Crystal; System; Method; Remark; Electron affinity [eV]
ordered W₀.₅Mo₀.₅S₂; 2D sheet; HSE06@PBE; -; 3.58
Ga₃Tl₃Se₄Te₂; 2D sheet; r²SCAN; doubtful; 5.02
WSe₂; 2D sheet; GGA-PBEsol; -; 3.47
ordered W₀.₅Mo₀.₅Se₂; 2D sheet, ε = +2.25% along the shortest lattice translation, zero transverse strain; HSE; -; 3.66
ordered PtS₀.₅Se₁.₅; 2D sheet; rev-vdW-DF2; doubtful; 4.28
InSbSe3; sheet, on the lattice of BiSbSe3; GGA-PBE; doubtful; 5.25
CdSiCl₆; 2D sheet; DFT-LDA; -; 4.18
WS₂; 2D sheet; HSE; -; 3.57
PtSnS₂Se₂; 2D sheet, +2% in-plane uniaxial strain perpendicular to the shortest lattice vector; PBE0@PBE; doubtful; 4.04
SbInSe₂Te; 2D sheet; GGA-PBEsol; doubtful; 4.14
ordered Hf₀.₅Ti₀.₅AsBr; 2D sheet, both in-plane lattice constants changed by +1%; PBE+U; doubtful; 3.68
SnSSe; 2D sheet, both in-plane lattice constants changed by -0.8%; HSE; doubtful; 5.06
ZrSeTe; 2D sheet; r²SCAN; -; 4.87
Pt₃SeS₅; 2D sheet, both in-plane lattice constants changed by +2.25%; HSE06@PBE; doubtful; 4.57
ordered MoTe₁.₅S₀.₅; 2D sheet, both in-plane lattice constants changed by +1.2%; HSE06@PBE; doubtful; 3.51
As2S3; sheet, -2% uniaxial strain in its plane, at right angles to a shortest lattice vector; PBE+D4; -; 3.71
MoO₃; 2D sheet; GGA-PBEsol; -; 6.82
ordered W₀.₅Mo₀.₅S₁.₅Se₀.₅; 2D sheet, +1.6% in-plane uniaxial strain perpendicular to the shortest lattice vector; GGA-PBEsol; doubtful; 4.15
GeBiSbS₄; 2D sheet; HSE; -; 4.75
GeSb2Se2Te2; sheet, -1.5% biaxial strain in its plane; HSE06@PBE; doubtful; 4.93
InBi₂SbTe₆; 2D sheet, both in-plane lattice constants changed by +0.5%; rSCAN; doubtful; 4.64
CrWO₆; 2D sheet; r2SCAN+rVV10; doubtful; 8.14
ReVSe₂S₂; 2D sheet, +1% in-plane uniaxial strain perpendicular to the shortest lattice vector; GGA-PBE; doubtful; 4.33
WTe₂; 2D sheet; GGA-PBE; -; 3.63